DFT results

compound  symmetry  system  measured  theory  remark  result
monoclinic CuGeMg$_2$O$_4$  Cm  -0.75% [001] uniaxial strain  -  rev-vdW-DF2  -  density of states within about 0.2 eV of the Fermi level 0.317 states/eV per atom; energy relative to the unstrained cell 0.245 meV/atom; uniaxial stress, positive in tension -0.814 GPa
orthorhombic CuZr  Cmcm  biaxially strained by +3% in the (100) plane  -  r2SCAN  -  density of states within about 0.2 eV of the Fermi level 0.938 states/eV per atom; mean Fermi velocity 2.504 10⁵ m/s; energy relative to the unstrained cell 17.32 meV/atom; mean in-plane stress, positive in tension 5.308 GPa
ScTiN2  Pmmn  +2% uniaxial strain along [010], other dimensions held  -  LDA  -  density of states within about 0.2 eV of the Fermi level 0.315 states/eV per atom
AuGaSeTe  P-6m2  on the lattice of InGaSeTe  -  LDA  -  density of states within about 0.2 eV of the Fermi level 0.361 states/eV per atom
tetragonal AgCrF$_3$  I4/mcm  spin polarisation off  -  LDA  -  density of states within about 0.2 eV of the Fermi level 1.360 states/eV per atom; energy relative to the ferromagnetic start 1748 meV per Cr atom
cubic FePd  Pm$\bar{3}$m  -  FePd (CuAuI type, P4/mmm): ordered moment = 2.85 μB (for Fe)  PBEsol  not the ground state  density of states within about 0.2 eV of the Fermi level 1.455 states/eV per atom; mean Fermi velocity 2.816 10⁵ m/s; spin polarisation near the Fermi level -83.30 %; largest spin moment on one atom 3.038 μB
hexagonal CTiZr$_2$  P6$_3$/mmc  -  -  LDA  -  density of states within about 0.2 eV of the Fermi level 0.635 states/eV per atom
cubic CuNb  Pm$\bar{3}$m  -  -  LDA  doubtful  density of states within about 0.2 eV of the Fermi level 0.654 states/eV per atom
monoclinic Co$_3$GeHfSi$_3$Ti  Pm  shear strain of +2.25% between the [010] and [001] directions  -  PBEsol  -  density of states within about 0.2 eV of the Fermi level 0.626 states/eV per atom; energy relative to the unstrained cell 1.513 meV/atom; shear stress 1.613 GPa
tetragonal Al$_4$CuRh  I422  -  -  r2SCAN  -  density of states within about 0.2 eV of the Fermi level 0.356 states/eV per atom
MoReS$_4$  -  two-dimensional structure  -  LDA (VWN)  -  density of states within about 0.2 eV of the Fermi level 0.478 states/eV per atom
tetragonal HgN$_2$Ti$_2$  P4mm  -  -  PBE  -  density of states within about 0.2 eV of the Fermi level 0.522 states/eV per atom
tetragonal ClO$_4$SmY$_2$  P4/mmm  -  -  r2SCAN  -  density of states within about 0.2 eV of the Fermi level 0.582 states/eV per atom; spin polarisation near the Fermi level 100 %; largest spin moment on one atom 4.877 μB
HfS$_2$TaTe$_2$  -  two-dimensional structure, biaxial in-plane strain ε = +1%  -  r²SCAN+rVV10  -  density of states within about 0.2 eV of the Fermi level 0.467 states/eV per atom; energy relative to the unstrained cell 1.684 meV/atom; mean in-plane stress, positive in tension 0.835 N/m
hexagonal NW  P6$_3$mc  -  -  PBEsol  -  density of states within about 0.2 eV of the Fermi level 0.666 states/eV per atom
InGa3P2Sb2  R3m  -  -  PBEsol  -  density of states within about 0.2 eV of the Fermi level 0.031 states/eV per atom
PtCoSi4  P4/mmm  -  -  PBE  -  density of states within about 0.2 eV of the Fermi level 0.218 states/eV per atom
Mg6ZnSn  P4/mmm  -  -  LDA  -  density of states within about 0.2 eV of the Fermi level 0.392 states/eV per atom
tetragonal CuIn  P4/mmm  lattice fixed to that of AgIn  -  rSCAN  -  density of states within about 0.2 eV of the Fermi level 0.384 states/eV per atom; mean Fermi velocity 11.60 10⁵ m/s
trigonal AuCuSn$_2$  P$\bar{3}$m1  uniaxial strain ∥ [1$\bar{1}$00]: +1.5%, transverse dimensions constant  -  revPBE+D3(BJ)  doubtful: the k-mesh, or the interpolation on it, may be too coarse  density of states within about 0.2 eV of the Fermi level 0.319 states/eV per atom; mean Fermi velocity 11.35 10⁵ m/s
ReW2S3Se3  -  freestanding sheet  -  PBE  -  density of states within about 0.2 eV of the Fermi level 0.703 states/eV per atom
monoclinic Hf$_2$N$_4$TiZr  P2/m  biaxially strained by +2% in the (100) plane  -  SCAN  -  density of states within about 0.2 eV of the Fermi level 0.348 states/eV per atom
B2 CuTi  Pm$\bar{3}$m  CsCl-type starting geometry  -  revPBE  -  density of states within about 0.2 eV of the Fermi level 1.932 states/eV per atom; mean Fermi velocity 1.916 10⁵ m/s
orthorhombic Ag$_6$SbSn  Pmm2  (001) biaxial strain, ε$_∥$ = +3%, ε$_⊥$ = 0  -  PBE  -  density of states within about 0.2 eV of the Fermi level 0.272 states/eV per atom; mean in-plane stress, positive in tension 4.202 GPa